Computed values

Task: estimate the DFT-LDA result for K₂CdF₂Cl₂ (P4/mmm).
Answer: wavenumber of the lowest-lying optical phonon at the Brillouin zone centre (negative if imaginary) 32.64 cm⁻¹

Task: estimate the SevenNet-0 (machine-learned potential) result for ordered Sn₀.₂₅Ge₀.₂₅Si₀.₅O₂ (C2).
Answer: wavenumber of the lowest-lying optical phonon at the Brillouin zone centre (negative if imaginary) 61.37 cm⁻¹

Task: estimate the r2SCAN+D3(BJ)-ATM result for Ca₂H₃NO₆ (P6̄2m).
Answer: wavenumber of the lowest-lying optical phonon at the Brillouin zone centre (negative if imaginary) 88.05 cm⁻¹, direction-averaged optical dielectric constant 2.846, polarization-averaged long-wavelength refractive index 1.687 and optical anisotropy Δn (ne − no) -0.106

Q: What does SevenNet-0 (machine-learned potential) give for C₇Si₅ (Cm)?
A: The wavenumber of the lowest-lying optical phonon at the Brillouin zone centre (negative if imaginary) is 197.2 cm⁻¹.

Q: What does DFT-LDA give for ordered ZnSe₀.₂₅Te₀.₇₅ (Pmm2)?
A: The wavenumber of the lowest-lying optical phonon at the Brillouin zone centre (negative if imaginary) is 50.50 cm⁻¹.

Q: What does MACE-MPA-0 (machine-learned potential) give for Mo₂Pt (R32)?
A: The wavenumber of the lowest-lying optical phonon at the Brillouin zone centre (negative if imaginary) is 89.42 cm⁻¹.

Q: What does PET-MAD-S 1.6+D3(BJ) (machine-learned potential) give for ordered Ga₀.₅Al₀.₅As₀.₅Sb₀.₅ (R3m)?
A: The wavenumber of the lowest-lying optical phonon at the Brillouin zone centre (negative if imaginary) is 58.40 cm⁻¹.

Task: estimate the PET-MAD-S 1.6 (machine-learned potential) result for ordered Cd₀.₅Zn₀.₅Te (P3m1) (+1.5% uniaxial strain along [11-20]).
Answer: wavenumber of the lowest-lying optical phonon at the Brillouin zone centre (negative if imaginary) 34.76 cm⁻¹

Task: estimate the revPBE result for a two-dimensional structure of C.
Answer: wavenumber of the lowest-lying optical phonon at the Brillouin zone centre (negative if imaginary) 861.4 cm⁻¹

Q: What does GGA-PBE give for cubic NaTaO₃ (+3% uniaxial strain along [001])?
A: The wavenumber of the lowest-lying optical phonon at the Brillouin zone centre (negative if imaginary) is -201.2 cm⁻¹.

Task: estimate the PBE+D3(BJ) result for PtS₂ (P3̄m1).
Answer: wavenumber of the lowest-lying optical phonon at the Brillouin zone centre (negative if imaginary) 293.8 cm⁻¹

Task: estimate the SevenNet-0+D3(BJ) (machine-learned potential) result for HfPtS4 (P2/m) (+1.5% biaxial strain in the (100) plane).
Answer: wavenumber of the lowest-lying optical phonon at the Brillouin zone centre (negative if imaginary) 43.27 cm⁻¹

Q: What does SCAN give for CsTlI₂ (P3̄m1)?
A: The wavenumber of the lowest-lying optical phonon at the Brillouin zone centre (negative if imaginary) is 29.65 cm⁻¹.

Task: estimate the PET-MAD-S 1.6 (machine-learned potential) result for CoNi₃Si₈ (Pmmm) (+1% biaxial strain in the (001) plane).
Answer: wavenumber of the lowest-lying optical phonon at the Brillouin zone centre (negative if imaginary) 141.5 cm⁻¹

Q: What does PET-OMat-S (machine-learned potential) give for Cu₂O (Pn3̄m)?
A: The wavenumber of the lowest-lying optical phonon at the Brillouin zone centre (negative if imaginary) is 43.60 cm⁻¹.

Q: What does GGA-PBEsol give for HfO2 (Pca21)?
A: The wavenumber of the lowest-lying optical phonon at the Brillouin zone centre (negative if imaginary) is 120.0 cm⁻¹.